Q: What does DFT-HSE06 give for Mg on Ga's site next to Zn on Ga's site in wurtzite GaN in P63mc (charge -1, spin 1/2, about C1 symmetry, nucleus: Ga with 4 N at 1.92 to 1.95 Å, 1.92 Å from the atom with the most spin, mean of 2 alike) (remark: the isotropic part lacks core polarization)?
A: The ⁶⁹Ga isotropic hyperfine coupling is -90.4 MHz and the Ga-69 dipolar hyperfine constant A_dip (A∥ = A_iso + 2A_dip) is -1.69 MHz.

Q: What does r2SCAN on HSE06 geometries give for Ta on Ga's site in β-Ga2O3 in C2/m (charge +1, spin 1/2, on the Ga site with 6 O at a mean 2.00 Å, about Cs symmetry, nucleus: Ga with 4 O at 1.83 to 1.85 Å, 3.34 Å from the atom with the most spin, mean of 2 alike) (remark: sensitive to the k-mesh; rough, as it's sensitive to the k-mesh; the isotropic part lacks core polarization; in a test radical the isotropic part was over 25% off the all-electron value)?
A: The ⁶⁹Ga isotropic hyperfine coupling is 41.4 MHz and the Ga-69 dipolar hyperfine constant A_dip (A∥ = A_iso + 2A_dip) is 1.85 MHz.